Crystal & Symmetry & System & lab value & Method & Result \\
\hline
Co$_3$Fe$_5$ & No. 229 & - & - & r2SCAN meta-GGA & density 8.30 g/cm³; energy above competing phases -1 meV/atom; cohesive energy 4.87 eV/atom; states at Fermi level 0.24 per eV per atom \\
Al$_3$Fe$_4$Ti$_2$ & No. 166 & no spin & - & r2SCAN meta-GGA & density 5.60 g/cm³; cohesive energy 4.38 eV/atom; states at Fermi level 0.745 per eV per atom \\
Ag$_2$BGaS$_4$ & No. 82 & - & - & r2SCAN meta-GGA & density 4.69 g/cm³; energy above competing phases 20 meV/atom; cohesive energy 3.81 eV/atom \\
NdMn7O12 & Im-3 & - & - & r2SCAN meta-GGA & density 5.82 g/cm³; energy above competing phases 14 meV/atom; states at Fermi level 0.16 per eV per atom \\
Bi$_5$La$_8$Pb & No. 82 & - & - & r²SCAN+rVV10 & density 8.17 g/cm³; energy above competing phases 15 meV/atom; cohesive energy 4.61 eV/atom; states at Fermi level 0.64 per eV per atom \\
BeTe$_2$Zn & No. 115 & - & - & r²SCAN+rVV10 & density 5.43 g/cm³; energy above competing phases 18 meV/atom; cohesive energy 3.12 eV/atom \\
Mn$_2$PbRh & No. 119 & - & - & DFT (PBEsol) & density 11.32 g/cm³; energy above competing phases 302 meV/atom; states at Fermi level 0.71 per eV per atom \\
Fe$_5$Li$_2$O$_{16}$Si$_5$ & No. 1 & - & - & r²SCAN+U & density 3.22 g/cm³; energy above competing phases 55 meV/atom \\
GeMn$_6$N$_2$Zn & No. 123 & - & - & r2SCAN meta-GGA & density 6.52 g/cm³; energy above competing phases 6 meV/atom; cohesive energy 3.81 eV/atom; states at Fermi level 0.36 per eV per atom \\
Nb2C & Pbcn & - & Nb2C (hexagonal): density = 7.8 g/cm³ (298 K); Nb2C (hexagonal, P63/mmc): cohesive energy = 8.1 eV per atom (atomization energy from thermochemical data at 298 K) & r2SCAN meta-GGA & density 7.80 g/cm³; energy above competing phases 17 meV/atom; cohesive energy 7.40 eV/atom; states at Fermi level 0.38 per eV per atom \\
F$_6$Mg$_2$Sn & No. 162 & - & - & r2SCAN meta-GGA & density 3.83 g/cm³; energy above competing phases 66 meV/atom; cohesive energy 4.62 eV/atom \\
Fe4Pt & R-3m & - & - & r2SCAN meta-GGA & density 10.91 g/cm³; energy above competing phases 8 meV/atom; cohesive energy 5.04 eV/atom; states at Fermi level 0.49 per eV per atom \\